Task: estimate the r2SCAN+rVV10 result for a surface O atom (bonded to Ga, and to Si of the adsorbate; 0.4 Å below the adsorbate-free surface's top heavy atom; one of 2 alike) beside the adsorbed product of the step O-H* + O-Si(SiCl3)Cl2* → (O)2Si(SiCl3)Cl* + HCl (earlier: Si2Cl6 binds at O-H and loses Cl as HCl; SiCl3 = trichlorosilyl) on a-InGaZnO4 functionalized with OH at 6.9 groups/nm² (coverage 0.86 per nm²) (remark: one small patch, and a learned potential made the glass; the surface is metastable, as it has a lower form; the product may have lower forms).
Answer: bond length O-Ga 1.84 Å and bond length O-Si (to the adsorbate) 1.60 Å